formula & space group & theory & remark & result \\
\hline
MnRhF6 & R-3 & PET-OMat-S (machine-learned potential) & not the ground state & elastic constant C44 31.12 GPa; Poisson's ratio (Hill average) 0.119; longitudinal speed of sound in a polycrystal 3.447 km/s; transverse speed of sound in a polycrystal 2.267 km/s; elastic Debye temperature 308.8 K \\
ordered Hg0.75Zn0.25Se0.25Te0.75 & R3m & PET-OMAD-S (machine-learned potential) & - & elastic constant C44 12.02 GPa; Poisson's ratio (Hill average) 0.362; longitudinal speed of sound in a polycrystal 2.901 km/s; transverse speed of sound in a polycrystal 1.350 km/s; elastic Debye temperature 143.4 K \\
Ga9NAs8 & P31m & DFT (PBEsol) & - & elastic constant C44 38.68 GPa; Poisson's ratio (Hill average) 0.257; Vickers hardness (empirical estimate) 6.554 GPa; longitudinal speed of sound in a polycrystal 4.948 km/s; transverse speed of sound in a polycrystal 2.830 km/s; elastic Debye temperature 338.6 K \\
Mg2PbSiAs4 & I-4 & SevenNet-l3i5 (machine-learned potential) & - & elastic constant C44 19.67 GPa; Poisson's ratio (Hill average) 0.360; longitudinal speed of sound in a polycrystal 3.985 km/s; transverse speed of sound in a polycrystal 1.862 km/s; elastic Debye temperature 207.8 K \\
Au2GaSb & R-3m & PET-OMAD-S (machine-learned potential) & doubtful: it relaxed to a cell whose proportions differ from the given one's by over 8% & elastic constant C44 37.25 GPa; Poisson's ratio (Hill average) 0.398; longitudinal speed of sound in a polycrystal 3.289 km/s; transverse speed of sound in a polycrystal 1.353 km/s; elastic Debye temperature 167.9 K \\
NbMo5 & P4/mmm & PET-MAD-S 1.6 (machine-learned potential) & - & elastic constant C44 81.10 GPa; Poisson's ratio (Hill average) 0.274; longitudinal speed of sound in a polycrystal 5.412 km/s; transverse speed of sound in a polycrystal 3.021 km/s; elastic Debye temperature 396.4 K \\
SnGePAs & R3m & DFT (PBEsol) & - & elastic constant C44 30.36 GPa; Drude plasma energy (mean over directions) 4.953 eV; Drude plasma energy (in the basal plane) 5.734 eV; Drude plasma energy (along c) 2.798 eV; resistivity times mean free path, ρλ (mean over directions) 17.43 10⁻¹⁶ Ω m²; resistivity times mean free path, ρλ (in the basal plane) 13.36 10⁻¹⁶ Ω m² \\
LuSc2AlN4 & R3m & PET-OMAD-S (machine-learned potential) & - & elastic constant C44 126.3 GPa; Poisson's ratio (Hill average) 0.207; longitudinal speed of sound in a polycrystal 7.542 km/s; transverse speed of sound in a polycrystal 4.583 km/s; elastic Debye temperature 681.6 K \\
CsRb2Br3 & P-3m1 & PET-MAD-S 1.6 (machine-learned potential) & - & elastic constant C44 10.68 GPa; Poisson's ratio (Hill average) 0.261; longitudinal speed of sound in a polycrystal 2.463 km/s; transverse speed of sound in a polycrystal 1.401 km/s; elastic Debye temperature 131.3 K \\
ordered NaBr0.2I0.8 & I4/mmm & PET-MAD-S 1.6 (machine-learned potential) & - & elastic constant C44 10.14 GPa; Poisson's ratio (Hill average) 0.234; longitudinal speed of sound in a polycrystal 3.076 km/s; transverse speed of sound in a polycrystal 1.812 km/s; elastic Debye temperature 188.5 K \\
RbNa2TeF & P4/mmm & SevenNet-0 (machine-learned potential) & - & elastic constant C44 5.67 GPa; Poisson's ratio (Hill average) 0.312; longitudinal speed of sound in a polycrystal 3.376 km/s; transverse speed of sound in a polycrystal 1.766 km/s; elastic Debye temperature 197.5 K \\
LaCuZnAl2 & I-4m2 & PET-MAD-S 1.6 (machine-learned potential) & - & elastic constant C44 10.76 GPa; Poisson's ratio (Hill average) 0.376 \\
Mg3ZnSe4 & R-3m & MACE-MPA-0 (machine-learned potential) & - & elastic constant C44 33.65 GPa; Poisson's ratio (Hill average) 0.264; longitudinal speed of sound in a polycrystal 4.912 km/s; transverse speed of sound in a polycrystal 2.780 km/s; elastic Debye temperature 336.7 K \\
BaSrPtGa & R3m & MACE-MPA-0 (machine-learned potential) & - & elastic constant C44 5.07 GPa; Poisson's ratio (Hill average) 0.294; longitudinal speed of sound in a polycrystal 2.196 km/s; transverse speed of sound in a polycrystal 1.187 km/s; elastic Debye temperature 118.8 K \\
ordered Cd0.4Hg0.4Zn0.2Te & R3m & Stillinger-Weber (force field) & - & elastic constant C44 14.63 GPa; Poisson's ratio (Hill average) 0.328; longitudinal speed of sound in a polycrystal 3.174 km/s; transverse speed of sound in a polycrystal 1.606 km/s; elastic Debye temperature 167.7 K \\
ZnY2Sc & P4/mmm & PET-MAD-S 1.6 (machine-learned potential) & - & elastic constant C44 41.89 GPa; Poisson's ratio (Hill average) 0.267; longitudinal speed of sound in a polycrystal 4.293 km/s; transverse speed of sound in a polycrystal 2.420 km/s; elastic Debye temperature 270.5 K \\